Calculated properties

crystal; case; method; remark; result
O2* splitting into 2 O* on Rh(211) precovered with 1.7 hfac per nm²; 1.78 nm² cell, hfac: hexafluoroacetylacetonate; rev-vdW-DF2; "not checked against measurements; the layer has a lower arrangement that the search missed; the search may have missed a lower arrangement of the layer"; surface reaction energy ΔE, each adsorbate in its own cell -2.58 eV
CH3OH(a) → CH3O(a) + H(a) on Ru(10-15) precovered with 1.2 2,3-dimethylbutadiene/nm²; 1.69 nm² cell, dmbd: 2,3-dimethylbutadiene; rev-vdW-DF2; not checked against measurements; surface reaction energy ΔE, each adsorbate in its own cell -0.96 eV
reaction Si2H6* → 2 SiH3* on Si-terminated tetragonal MoSi2(112) precovered with 3.6 (Cp) per nm²; slab cell with a surface area of 1.65 nm²; r²SCAN+rVV10//rev-vdW-DF2; "not checked against measurements; the layer rearranges into a higher form than its reference, and a lower one may exist; the search may have missed a lower arrangement of the layer"; surface reaction energy ΔE, each adsorbate in its own cell -0.59 eV
Ir(100): cyclo[CCHCH(O)CHCH]* → cyclo[CCCHCH(O)CH]* + H*; -; rev-vdW-DF2; not checked against measurements; surface reaction energy ΔE, each adsorbate in its own cell -0.09 eV
dissociation of adsorbed NH3 into NH2* and H* on Si-terminated Mo5Si3(110); -; RPBE//rev-vdW-DF2; not checked against measurements; surface reaction energy ΔE, each adsorbate in its own cell -0.74 eV
decomposition of chemisorbed or physisorbed Al(CH3)ClF to surface-bound Al(CH3)Cl and F on Al/Ru-terminated RuAl(110); -; r²SCAN+rVV10//rev-vdW-DF2; "this method puts whole depositions too far uphill; the slab's lower magnetic state isn't used"; surface reaction energy ΔE, each adsorbate in its own cell 0.64 eV
the reaction Al(C2H5)2Cl* → Al(C2H5)Cl* + C2H5* on Al-terminated NiAl(100); -; RPBE//rev-vdW-DF2; this method puts whole depositions too far uphill; surface reaction energy ΔE, each adsorbate in its own cell -0.71 eV
β-Si3N4(0001) with 6.0 NH2 and 6.0 NH per nm²; "etch step (*N)2(*NH)SnF + HCl(g) → (*N)2SnClF···*NH2 (HCl adding across the Sn-N back bond (to *NH); Sn in place of the reacting Si atom), 1.50 nm² cell"; HSE06-D3(BJ)//r²SCAN+rVV10; not checked against measurements; reaction energy ΔE_r (product relative to isolated reactants) -1.29 eV
the reaction CH3CNCH2* → CH3C* + CH2N* on Al/Cu-terminated θ-CuAl2(101); -; rev-vdW-DF2; not checked against measurements; surface reaction energy ΔE, each adsorbate in its own cell 0.29 eV
decomposition of adsorbed Al(N(CH3)2)3 to Al(N(CH3)2)2* + N(CH3)2* on the Al-terminated Ni2Al3(10-11) slab; -; rev-vdW-DF2; this method puts whole depositions too far uphill; surface reaction energy ΔE, each adsorbate in its own cell -0.27 eV
reaction ZrCpCl* → Zr(Cp)* + Cl* on Al-terminated D023-ZrAl3(110); -; r²SCAN+rVV10//rev-vdW-DF2; this method puts whole depositions too far uphill; surface reaction energy ΔE, each adsorbate in its own cell -0.06 eV